MACE-MPA-0+D3(BJ) (machine-learned potential) predicts that the orthorhombic SnGeO$_{4}$ (010) surface [Cmmm] (6.6 Å thin film) has a γ$_{surf}$ of 1.22 J/m2. DFT (PBE) predicts that a free-standing 2D crystal of Cr$_{3}$InO$_{4}$Cl$_{4}$ has a maximum local spin moment of 2.447 μ_B. DFT (PBEsol) gives orthorhombic Al$_{2}$Ga$_{2}$Sb$_{3}$As [Fmm2] (remark: doubtful: the gap is so narrow that the bands may be inverted) an effective mass of electrons of 0.11 m0. DFT (PBE) gives tetragonal YPrH$_{6}$ [P4/mmm] a length of lattice vector a of 3.698 angstrom, a lattice parameter c of 5.357 angstrom, a theoretical density of 5.346 g/cm3, a ⟨d$_{NN}$⟩ of 2.264 angstrom and a mean bond length at the Y site for 8-fold coordination of 2.245 angstrom. DFT (PBEsol) gives monoclinic CuAg$_{2}$Ir$_{6}$Co$_{3}$ [Pm] a mean density of states in a window of roughly ±0.4 eV centred on E$_{F}$ of 1.150 states/eV per atom, a DOS spin polarization near E$_{F}$ of 0.39 %, a maximum local spin moment of 1.384 μ_B and a mixing energy relative to Co$_{9}$Ag$_{2}$Cu and Ir$_{9}$Ag$_{2}$Cu in the Pm structure of 5.551 meV/atom. PBE+D3(BJ) gives monoclinic Bi$_{2}$Sb$_{4}$Se$_{2}$Te$_{7}$ [C2/m] a volume of 31.0 Å3/atom. DFT (PBE) predicts that monoclinic AlGaAsSb [Pm] has a VRH shear modulus G of 31.77 GPa, an E$_{VRH}$ of 79.52 GPa, a Γ-point frequency of the computational cell's topmost phonon branch of 344.8 cm-1, a Poisson's ratio (Hill) of 0.251, an empirical Vickers hardness estimate of 4.798 GPa and a longitudinal wave velocity of the polycrystalline aggregate of 4.595 km/s. DFT (r2SCAN) predicts that hexagonal CuCaP [P6$_{3}$/mmc] (remark: doubtful) has a mean density of states in a window of roughly ±0.4 eV centred on E$_{F}$ of 0.082 states/eV per atom. DFT-LDA gives the cubic Fe$_{3}$Ge (111) surface [Pm$\bar{3}$m] (8.4 Å thin film) (remark: doubtful: it includes the strain energy of another functional's geometry) a γ$_{surf}$ of 2.06 J/m2. DFT (r2SCAN) gives the (10-10) surface of δ′-NbN [P63/mmc] (10.2 Å film) a mean density of states in a window of roughly ±0.2 eV centred on E$_{F}$ of 0.404 states/eV per atom. DFT (r2SCAN) predicts that the point defect V$_\text{Ti}^{0}$ in TiN (32-atom cell, N-rich growth conditions) has a formation energy E$_{f}$ of -0.56 eV. DFT (PBEsol) gives the orthorhombic NiPdGe (100) surface [Pmn2$_{1}$] (7.8 Å thin film) a mean density of states in a window of roughly ±0.2 eV centred on E$_{F}$ of 0.640 states/eV per atom.